Simulation summary

With DFT (PBEsol), we obtain for a neutral Te vacancy defect (site 1 of 3) in GeSc₂SeTe₃ (space group No. 44) (supercell size: 35 atoms, reference: pure elements) an energy of formation of 2.04 eV.
With r2SCAN+D3(BJ), we obtain for a neutral native In interstitial in indium(III) arsenide (InAs) (space group No. 156) (36-atom simulation cell, As-rich chemical potentials) (remark: doubtful: it includes the strain energy of another functional's geometry) an energy of formation of 2.86 eV.
Calculations on a neutral Al vacancy defect in ScAlN₂ (space group No. 12) (36-atom supercell under +1% (112̄0) biaxial strain ({110} of the parent cubic lattice), pure-element chemical potentials) with RPBE (remark: doubtful: it includes the strain energy of another functional's geometry) yield an energy of formation of 7.41 eV.
With DFT (r2SCAN), we obtain for neutral Cu on the As site in lautite (CuAsS) (supercell size: 24 atoms, reference: pure elements) an energy of formation of 0.75 eV.
Calculations on neutral Si on the Pt site in TiPtPd₂Si₄ (space group No. 6) (supercell size: 32 atoms, reference: pure elements) with PET-MAD-S 1.6 (machine-learned potential) yield an energy of formation of 2.10 eV.
With DFT-LDA, we obtain for a neutral Si vacancy defect (site 5 of 5) in SnGeSi₁₄ (space group No. 111) (supercell size: 32 atoms, reference: pure elements) an energy of formation of 3.52 eV.
With DFT (PBEsol), we obtain for a neutral O vacancy (4-fold site) in CsSbP2O8 (space group P-3) (36-atom cell, from the pure elements) an energy of formation of 3.84 eV.
Calculations on the neutral O interstitial in Hf₈N₅ (space group No. 115) (26-atom simulation cell, Hf-rich chemical potentials) with DFT (r2SCAN) (remark: doubtful) yield an energy of formation of -4.87 eV.
Calculations on neutral S on the Ge site in a sheet of germanium monosulfide (GeS) (32-atom simulation cell, Ge-rich chemical potentials) with DFT (PBE) yield an energy of formation of 2.14 eV.
Calculations on neutral Te on the Se site (next to 1 Bi and 2 Sb) in Bi₂Sb₂Se₃Te₃ (space group No. 1) (supercell size: 30 atoms, reference: pure elements) with PBE+D3(BJ) yield an energy of formation of 0.25 eV.
With DFT (PBEsol), we obtain for a neutral Mo vacancy (site 1 of 2) in Ta2Mo2CN3 (space group P3m1) (32-atom cell, from the pure elements) an energy of formation of 2.47 eV.
Calculations on a neutral Al vacancy defect in Ti₂MoAl (space group No. 225) (supercell size: 32 atoms, reference: pure elements) with PET-OMAD-S (machine-learned potential) yield an energy of formation of 2.84 eV.